Simulation summary

We ran MACE-MPA-0 (machine-learned potential) on Pb2HfSnO6 (space group I4/m) and found that its energy of formation is -2.14 eV per atom.
We ran DFT-PBE on TiN2S6 (space group Fdd2) and found that its energy of formation is 0.06 eV per atom.
When hafnium titanate (space group C2/m) (uniaxial strain ε = -3% along [010]) is calculated with DFT-PBEsol, the volume is 12.6 Å³ per atom.
We ran PET-OMat-S (machine-learned potential) on D022-TiGa3 (space group I4/mmm) (under uniaxial strain of -3% in the [110] direction, other dimensions fixed) and found that its energy relative to the unstrained cell is 10.58 meV/atom and its uniaxial stress, positive in tension is -7.679 GPa.
When HfZrCl8 (space group P2) ((100) biaxial strain, ε = -1%) is calculated with DFT (LDA) (remark: doubtful), the hole mass (harmonic mean over directions) is 1.797 m_e.
We ran WC on HfZrCSe (space group R3m) ((0001) biaxial strain, ε = +2.4%) and found that its volume is 16.6 Å³ per atom.
We ran GFN1-xTB (tight binding) on 27R-silicon carbide (+1% equibiaxial strain in (0001), other strain components zero) and found that its hole mass (harmonic mean over directions) is 0.924 m_e. Measurements on unstrained SiC (phase not stated) find a hole mass of 1 m_e (mean value).
We ran MACE-MPA-0 (machine-learned potential) on lutetium tantalate (space group Cmmm) and found that its bulk modulus is 182 GPa.